Compound	Symmetry	Functional	Atomic volume [Å^3/atom]
SrSn3Te3Se	Amm2	HISS	32
CsRbPb₂Br₆	Pmn2₁	DFT-LDA	33